Hf2Cu2Ga (space group P4/mbm), (101) slab, 13.2 Å film by HISS -> computed band gap 0.0 eV
BaPt3 (space group C2/m), La substituting for Ba (20-fold site), 1 in 9 by HSE12s -> density of states within about 0.4 eV of the Fermi level 0.457 states/eV per atom